First-principles data

At the DFT (r2SCAN) level, a Zn atom (bonded to 4 O; 3.67 Å from the defect) (the higher in coupling of 2 such) at an O vacancy (charge +2; the missing O was bonded to 2 Ga and 1 Zn; nearest metals Ga at 1.9 Å, Zn at 2.2 Å, Zn at 3.3 Å, Zn at 3.5 Å and Zn at 3.5 Å) in amorphous gallium-zinc oxide (1:5 Ga:Zn) (remark: such values missed their lab check; a learned potential made the glass; includes a lasting rearrangement of the glass) shows a ⁶⁷Zn NMR quadrupolar coupling parameter C_Q of 19.5 MHz and an EFG tensor asymmetry of 0.83.
At the rev-vdW-DF2 level, the reaction SiH2I2* → SiH2I* + I* on Si-terminated TaSi2(10-12) precovered with 7.9 CH3 per nm² (1.53 nm² cell) (remark: this method missed its lab check on clean surfaces' barriers; the surface itself rearranges; an adsorbed state may be short-lived; it may split as it lands; the layer has a lower arrangement that the search missed; a lower path, on which other bonds change too, may exist; the barrier may be too low, as DFT didn't follow the whole path) shows an E_a from the adsorbed reactant of 2.01 eV.